Simulation summary

* V3S2 [I4/mmm]: r2SCAN theoretical energy band gap 0.00 eV
* sodium disulfide (NaS) [R3m], using the NaSe cell parameters: evGW0@r²SCAN theoretical energy band gap 3.55 eV